Task: estimate the PBE result for a (100)-oriented surface of VO2(R) (9.1 Å film) (remark: doubtful: it includes the strain energy of another functional's geometry).
Answer: surface energy σ 0.6 J m⁻²

Q: What does PBE give for the ScYN2(110) surface (P4/mmm) (7.1 Å film)?
A: The theoretical energy band gap is 0.2 eV.

Task: estimate the PBE+D3(BJ) result for an isolated sheet of Bi2Sb2SeTe5 (C2/m) (1 layer).
Answer: average nearest-neighbor distance 3.013 Å, z_max − z_min of the atomic positions 7.444 Å, a 4.251 Å and b 7.376 Å

Q: What does r2SCAN give for a neutral Ga vacancy (next to 4 P) in Ga3P2As (P3m1) (24-atom cell) (remark: doubtful: the moment doesn't fit the electron count, so bands are partly filled on this k-mesh)?
A: The M_tot per cell is 1.292 μ_B and the highest spin moment of any atom is 0.190 μ_B.